First-principles data

Formula; System; Theory; Remark; Mean bond length of Zr [Å]; Shortest bond of Zr [Å]; Effective coordination number of Zr; Largest displacement of Zr from its ideal site [Å]; Largest displacement of O from its ideal site [Å]
8-formula-unit BaTiO₃ perovskite supercell with 2 Sr substituted for Ba and 2 Zr for Ti; Cm (No. 8), one SQS, σ_ij = 0; r2SCAN+rVV10; not checked against measurements; 2.074; 2.030; 6; 0.06; 0.10
Bi–K co-substituted SrZrO₃ perovskite, 1 Bi + 1 K on Sr sites in a 8-f.u. cell; minimum-energy configuration among those examined, symmetry P1, at zero applied stress; r2SCAN+rVV10; "not checked against measurements; functionals give different space groups"; 2.097; 2.031; 6; 0.12; 0.56